amorphous InGaZnO4 of low density (4.75 g/cm³), Ga atom (bonded to 4 O; 3.61 Å from the defect) at interstitial H (charge -1; as H on metal; nearest metals Ga at 1.5 Å, Ga at 3.6 Å, Ga at 3.6 Å and Zn at 3.9 Å) by r2SCAN meta-GGA (remark: not checked against measurements; a learned potential made the glass; usually not the lowest form at this charge; without the cell's charged background, about 0.2 eV higher per unit of positive charge; with the core hole its sign may differ) => initial-state Ga 1s core-level binding energy shift relative to the Ga average in the defect-free film -0.61 eV, ΔEB(Ga 1s, initial state) with respect to the same site in the defect-free cell -0.07 eV